Calculated properties

We ran r²SCAN-L on GaCuMg₄ (I422) and found that its theoretical Eg is 0.00 eV.

When Ta₈Ge (I4/mmm) (in the Ta₈In lattice) is calculated with hybrid DFT (HSE06), the theoretical Eg is 0.00 eV.

When Ni₂CoIrSi₈ (R3̄m) (P = 6 GPa) is calculated with hybrid DFT (HSE06), the theoretical Eg is 0.00 eV.

We ran DFT-PBEsol on Co₂Al₃Ru (P3m1) and found that its theoretical Eg is 0.00 eV.